DFT results

PET-OMat-S (machine-learned potential) gives GaSbTe3 (R3m) (remark: doubtful: it includes the strain energy of another functional's geometry) a formation energy from the elements of -0.12 eV/atom.

r²SCAN+D3(BJ) predicts that a neutral vacancy on the Se sublattice (next to 4 Cd) in Cd₅Mg₃Se₂Te₆ (R3m, no. 160) (vs. pure elements, 48 atoms/cell) (remark: doubtful: it includes the strain energy of another functional's geometry) has a defect formation energy of 2.93 eV.

PBEsol predicts that a (111)-oriented slab of MgLa₃ (ca. 12 Å thick, outermost lanthanum exchanged for yttrium) has a calculated E_g of 0.00 eV.

revPBE gives NiTiSi(001) (P4/nmm, no. 129) (d_slab = 18.6 Å) a work function φ of 3.33 eV.

LDA predicts that rhombohedral elemental antimony(112̄0) (d_slab = 8.8 Å) (remark: doubtful: it includes the strain energy of another functional's geometry) has a surface energy γ of 0.57 J m-2.

PBEsol predicts that Ge₃Si₃N₈ (R3̄m, no. 166) has a total (electronic + ionic) dielectric constant of 13.3.

r²SCAN gives L12 SnPd₃(111) (Pm3̄m, no. 221) (d_slab = 6.9 Å) a surface energy γ of 1.25 J m-2.

LDA predicts that the (11-20) surface of WC-type MoN (P-6m2) (5.7 Å film) (remark: doubtful: it includes the strain energy of another functional's geometry) has a surface energy γ of 2.56 J m-2.